DFT results

the gas-phase protolysis RuH3F2 + H2 → RuH4F + HF
functional: ωB97X-D3(BJ)
Ru-H distance (new bond in the first product): 1.55 Å
Ru-H Mayer bond order (new bond in the first product): 0.90
Hirshfeld charge on the Ru in the first product: 0.44 e
H-F distance (new bond in the second product): 0.93 Å
H-F Mayer bond order (new bond in the second product): 0.97